Simulation summary

SrClBr (P4/nmm) was studied in MN15, where its theoretical direct band gap equals 6.428 eV.